First-principles data

Compound	Symmetry	System	Functional	Remark	Result
clean Cu(100)	-	ordered monolayer of the thiol C12H10S (R-SH → RS* + ½ H2, R = biphenyl-4-yl), 4.51 molecules per nm², 2 per cell	rev-vdW-DF2	this kind of calculation missed its lab check; without the metal adatoms that real thiolates bind; such changes were mostly too negative	coating-induced work function change -1.34 eV
potassium–arsenic neutral-atom pair in isolation	-	lowest electronic state found, relative to the separate atoms	scalar-relativistic PBE0	not checked against measurements	interatomic potential energy U(r) at r = 1.8 Å 4.888 eV; interatomic potential energy U(r) at r = 2 Å 2.455 eV; interatomic potential energy U(r) at r = 2.2 Å 0.935 eV; interatomic potential energy U(r) at r = 2.4 Å -0.137 eV; interatomic potential energy U(r) at r = 2.6 Å -0.684 eV
decomposition of the SiBr adsorbate to Br and Si adatoms on molybdenum (321)	-	-	rev-vdW-DF2	this method missed its lab check; the saddle is mainly another motion than the bond's breaking	reaction barrier measured from the adsorbed reactant 0.20 eV
hexagonal ReB2	-	r2SCAN structure	HSE06 + Boltzmann transport with a constant relaxation time	the same calculation in r2SCAN missed its lab check on Hall coefficients for a constant mean free path; the mean Hall coefficient's sign depends on the scattering that is assumed; so anisotropic that a polycrystal's value can lie far from the mean	weak-field ordinary Hall coefficient at 295 K with the magnetic field along the a axis 0.899 ×10⁻¹⁰ m³/C; low-field ordinary Hall coeff. (295 K, B ∥ c, n-type negative) -2.92 ×10⁻¹⁰ m³/C; ordinary Hall effect (OHE) coefficient averaged over orientations at 295 K (weak field, negative for electrons) -0.373 ×10⁻¹⁰ m³/C
beryllium–indium neutral-atom pair in isolation	-	lowest electronic state found, relative to the separate atoms	scalar-relativistic MP2	not checked against measurements	interatomic potential energy U(r) at r = 0.125 Å 8973.5 eV; interatomic potential energy U(r) at r = 0.15 Å 6531.3 eV; interatomic potential energy U(r) at r = 0.2 Å 3880.9 eV; interatomic potential energy U(r) at r = 0.25 Å 2476.8 eV; interatomic potential energy U(r) at r = 0.3 Å 1635.6 eV; interatomic potential energy U(r) at r = 0.35 Å 1118.7 eV
α-cristobalite SiO2(101) terminated by 4.9 non-geminal single silanol groups per nm²	-	reaction O-Hf(NEtMe)3* + N2H4 → O-Hf(NEtMe)2(NHNH2)* + HNEtMe (co-reactant's ligand exchange; following O-H* + Hf(NEtMe)4 → O-Hf(NEtMe)3* + HNEtMe; the grafted Hf is bonded to one O and one OH of the surface), 1.63 nm² cell	transition-state theory on ωB97M-V//r²SCAN+rVV10	r2SCAN+rVV10 missed its lab check on barriers; a barrierless path may exist; a higher saddle may lie on the way; a lower path may exist	log10 of the gas-surface reaction rate in s⁻¹ per free site at a reactant gas pressure of 1 Torr and 200 °C -2.4; log10 of the gas-surface reaction rate in s⁻¹ per free site at a reactant gas pressure of 1 Torr and 300 °C -1.9; log10 of the gas-surface reaction rate in s⁻¹ per free site at a reactant gas pressure of 1 Torr and 400 °C -1.6; log10 k (s⁻¹) for barrier crossing from the adsorbed state, 100 °C -3.2; log10 k (s⁻¹) for barrier crossing from the adsorbed state, 200 °C 0.1; log10 k (s⁻¹) for barrier crossing from the adsorbed state, 300 °C 2.3
ZrN	Fm-3m, cubic	vacancy-assisted Ni migration, on Zr's site, paired with a vacancy of Zr	optB86b-vdW on r²SCAN geometries	the same calculation in r2SCAN missed its lab check	activation energy of diffusion at a fixed vacancy concentration 2.63 eV
LuSi	Cmcm, orthorhombic	V_LuV_Si	GGA-PBEsol	the same calculation in r2SCAN missed its lab check on diffusion in compounds; a lower path may exist	migration energy along a 1.74 eV; activation energy for diffusion along a (formation + migration), stoichiometric crystal at 300 °C 5.50 eV; activation energy for migration along [010] 2.01 eV; activation energy for diffusion along b (formation + migration), stoichiometric crystal at 300 °C 5.78 eV
AlMe2Cl adsorbed on bare α-Al2O3(0001)	-	coverage 0.73 per nm², intact	rev-vdW-DF2//r²SCAN+rVV10	not checked against measurements; counts from the monomer, though the vapour can be largely dimers	adsorption energy E_ads (negative = exothermic) -4.02 eV
4H-SiC	-	Rh dopant on a Si site, on the hexagonal site of Si, net spin 1 μB at charge 0 and 2 μB at charge -1	DD-r²SCAN	-	configuration coordinate displacement ΔQ for the 0/-1 transition 0.70 amu^½ Å; largest atomic displacement between the 0 and -1 charge states 0.09 angstrom
amorphous multicomponent oxide with In, Ga and Zn cations in a mole ratio of 2:1:1	-	O atom (bonded to 1 In, 1 Ga and 1 Zn; 3.36 Å from the defect) at an O vacancy (charge 0; the missing O was bonded to 1 Ga and 2 Zn; nearest metals Ga at 1.6 Å, Zn at 1.6 Å, Zn at 2.8 Å, Zn at 3.0 Å and Zn at 3.3 Å)	r2SCAN meta-GGA	such values missed their lab check; a learned potential made the glass	¹⁷O quadrupole coupling C_Q (eQV_zz/h) -3.48 MHz; EFG asymmetry parameter η 0.57
Σ13 (431)[-111] symmetric tilt grain boundary in diamond-cubic Ge	-	-	r2SCAN meta-GGA	not checked against measurements	interfacial energy of the grain boundary 0.510 J/m2; excess volume per unit area 0.07 angstrom
neutral complex [Fe(C4H3O6)(H2O)3] in water	-	octahedral, sextet, ligand bound by 1 alcohol O and 2 carboxyl O, protonated at alcohol O; ligand, in any protonation state: L-tartrate	ωB97M-V/SMD//B3LYP-D4 with no outer waters	-	Wiberg bond order from Fe to the ligand's alcohol O 0.59; WBI_min(Fe–O_carboxyl) 0.29; WBI_max for Fe–O(carboxyl) 0.31; Fe–Ow Wiberg bond index (min) 0.16; Fe–H₂O Wiberg bond order (highest value) 0.19
Se on S's site in free-standing monolayer 1T-HfS2	-	-	HSE06 hybrid DFT	the defect holds the carrier little better than the perfect sheet does; such values missed their lab check	E(+2/0) - E_VBM -0.14 eV; E_CBM - E(+2/0) 2.32 eV; absolute (+2/0) transition level (vacuum level = 0) -7.19 eV
NH3⁺ + HfCl4 + 2e⁻ fragmentation channel of gas-phase HfCl4(NH3) under electron impact	-	-	ωB97M-V//ωB97X-D3(BJ)	not checked against measurements	thermochemical threshold at 0 K 11.10 eV
gaseous HfCl(OiPr)3	-	-	PBE0-D3(BJ)	-	Hf-Cl internuclear separation (center-ligand) 2.375 angstrom; Hf-O internuclear separation (center-ligand) 1.898 angstrom; partial charge on the central Hf from IAO population analysis 1.47 e; net Bader charge on the Hf center 2.62 e
substitutional Al at the Zr site 4.6 Å below the Si-terminated ZrSi2(021) surface	-	axes c < a < b	rev-vdW-DF2	this method missed its lab check on pure metals; metastable, as a structure with a displaced host atom lies lower	Al_Zr defect formation energy with chemical potentials from solid Al and solid Zr 3.82 eV
RhSi	Pnma	Rh vacancy	r2SCAN meta-GGA	-	defect relaxation volume (192-site supercell) -4.4 Å^3; minimum distance between the vacant lattice site and Si 2.32 angstrom
selenium–rhenium neutral-atom pair in isolation	-	lowest electronic state found	scalar-relativistic r²SCAN	-	energy of the second-lowest electron configuration found relative to the lowest at r = 1.3 Å 0.79 eV; energy of the second-lowest electron configuration found relative to the lowest at r = 1.5 Å 0.84 eV; energy of the second-lowest electron configuration found relative to the lowest at r = 1.6 Å 0.52 eV; energy of the second-lowest electron configuration found relative to the lowest at r = 1.8 Å 0.05 eV; energy of the second-lowest electron configuration found relative to the lowest at r = 2 Å 0.24 eV; energy of the second-lowest electron configuration found relative to the lowest at r = 2.2 Å 0.59 eV
CaPt2	P63/mmc, hexagonal	-	r2SCAN meta-GGA	-	a-axis length 5.397 angstrom; lattice parameter c 8.918 angstrom
gas-phase dissociative ionization e⁻ + GeMe3(OSiH3) → GeMe2(OSiH3)⁺ + CH3 + 2 e⁻	-	-	PBE0-D3(BJ)//ωB97X-D3(BJ)	not checked against measurements	thermochemical threshold at 0 K 9.82 eV
anatase TiO2	I41/amd	vacancy of O next to a vacancy of Ti, charge -2	r2SCAN meta-GGA	such values missed their lab check, which had only other elements; HSE06 may give another structure	initial-state Ti 2p core-level binding energy shift relative to the pristine crystal for an atom 2.6 Å from the defect center -0.73 eV; initial-state Ti 2p core-level binding energy shift relative to the pristine crystal for an atom 3.1 Å from the defect center -0.51 eV; initial-state EB(defective) − EB(pristine) for Ti 2p, averaged over 2 atoms 3.2 Å from the defect center -0.81 eV; initial-state Ti 2p core-level binding energy shift relative to the pristine crystal for an atom 3.3 Å from the defect center -0.52 eV; initial-state EB(defective) − EB(pristine) for Ti 2p, averaged over 2 atoms 3.8 Å from the defect center -0.55 eV; initial-state Ti 2p core-level binding energy shift relative to the pristine crystal for an atom 4.7 Å from the defect center -0.52 eV
charge-compensated Ca-doped tetragonal Hf0.5Zr0.5O2 (P42/nmc) with Ca on 6.25% of cation sites and vacancies on 3.12% of O sites	-	stress-free, one quasi-random Hf15Zr15Ca2O62 cell	r2SCAN meta-GGA	not checked against measurements; the tetragonal cell is distorted, and is tetragonal only on average	orientationally averaged ε∞ 4.77
molybdenum–barium neutral-atom pair in isolation	-	lowest electronic state found, the interaction energy over the bare nuclei's repulsion	scalar-relativistic r²SCAN	not checked against measurements	ratio of the interatomic potential to the unscreened nuclear Coulomb repulsion at 0.8 Å 0.0153; ratio of the interatomic potential to the unscreened nuclear Coulomb repulsion at 0.9 Å 0.0110; ratio of the interatomic potential to the unscreened nuclear Coulomb repulsion at 1 Å 0.00795; ratio of the interatomic potential to the unscreened nuclear Coulomb repulsion at 1.1 Å 0.00571; ratio of the interatomic potential to the unscreened nuclear Coulomb repulsion at 1.2 Å 0.00412; ratio of the interatomic potential to the unscreened nuclear Coulomb repulsion at 1.3 Å 0.00293
unsupported (111) nanosheet comprising 5 cationic layers of m-ZrO2 (P21/c)	-	with 3 NH3 taken up on each face per 49 Å² cell	r²SCAN+rVV10	not checked against measurements	⟨dM–O⟩ for surface μ_4-O 2.21 angstrom; average Bader charge of surface O_4c -1.36 e
a 6-layer stack of WS2 in AbA BcB AbA BcB AbA BcB stacking	-	sites lettered from the bottom, anions in capitals	HSE06 on r²SCAN+rVV10 geometries	not checked against measurements	electrostatic potential offset of layer 2 relative to layer 1 (averaged over each layer's atoms, layers labelled from the bottom) -41.0 mV; electrostatic potential offset of layer 3 relative to layer 2 (averaged over each layer's atoms, layers labelled from the bottom) 48.9 mV; electrostatic potential offset of layer 4 relative to layer 3 (averaged over each layer's atoms, layers labelled from the bottom) -48.8 mV; electrostatic potential offset of layer 5 relative to layer 4 (averaged over each layer's atoms, layers labelled from the bottom) 48.4 mV; electrostatic potential offset of layer 6 relative to layer 5 (averaged over each layer's atoms, layers labelled from the bottom) -54.0 mV
otherwise clean Si(001)-2×1 with one P atom at the other end of the first atom's dimer	-	reaction H* + H* → H2(g) (recombinative desorption) at neighbouring atoms of two dimers in one row (Si-H and Si-H), 2.36 nm² cell	r²SCAN+rVV10	not checked against measurements; a bare dimer is flat rather than buckled in some state	net reaction energy to the desorbed, separated products 2.12 eV; reaction energy ΔE before by-product desorption, products adsorbed 2.14 eV; product desorption energy -0.02 eV
amorphous In-Zn oxide (In:Zn = 5:1)	-	O atom (bonded to 4 In at 2.10 to 2.37 Å), defect-free, quenched sample 2	HSE06 on r²SCAN geometries	such values missed their lab check; a learned potential made the glass	¹⁷O quadrupole coupling C_Q (eQV_zz/h) 2.92 MHz
amorphous multicomponent oxide with In, Ga and Zn cations in a mole ratio of 5:1:6	-	O atom (neighbours Zn at 1.98 Å (which has 4 O), Zn at 2.00 Å (4 O), In at 2.04 Å (4 O); 3.4 Å from the defect) at interstitial H (charge -1; as H on metal; nearest metals Zn at 1.6 Å, In at 2.0 Å, Zn at 3.0 Å, Ga at 3.1 Å and Zn at 3.2 Å)	LAK ΔSCF on r²SCAN geometries	not checked against measurements; a learned potential made the glass; usually not the lowest form at this charge; without the cell's charged background, about 0.2 eV higher per unit of positive charge	O 1s core-level shift (CLS) from the mean O binding energy in the pristine film -0.19 eV
thermal ALD of Ru on Ru(0001) using Ru(MeCp)2 followed by H2O	-	doses: 10 Pa for 2 s then 100 Pa for 10 s, with 5 s purges	a mean-field microkinetic model on rev-vdW-DF2 (worse than guessing on published processes)	this model missed its lab check; the model has no sink for the precursor's carbon, so any that stays limits growth; self-limited growth	net growth per cycle (GPC) of Ru at 400 °C 1.8 atoms/nm²
gas-phase reaction In(NH2)2(NMe2) → In(NH2)2 + NMe2	-	-	CCSD(T)//PBE0-D3(BJ)	not checked against measurements	BDE at 298 K 244.9 kJ mol⁻¹
free-standing Hf0.5Zr0.5O2 slab (parent phase: polar orthorhombic Pca21, orientation: (100), cation layers: 6)	-	polar axis c, Hf and Zr in alternate planes, 1×2 cell, bare, doped with 1 Si for Hf per 51 Å² cell, dopants in the second cation layer at the face with the lower vacuum level before doping	one-shot HSE06 on r²SCAN+rVV10 orbitals and geometries	not checked against measurements; the doped film is only metastable	solution energy with α-cristobalite consumed and monoclinic HfO2 released 0.536 eV per Si